DFT results

- FePd7(110) surface in Fm-3m, a half layer of Pd termination above FePd3: r2SCAN meta-GGA outer atoms move out from slab middle (Pd) -0.14 Å
- anatase titania in I41/amd, diffusion of the Cl_O-V_O complex, q = +3: HSE06 hybrid DFT (remark: The r2SCAN search in 96 sites also met a path whose top is at only about 1.5 eV) migration barrier (in all three dimensions) 1.87 eV, top of the highest hop in which the guest moves 1.40 eV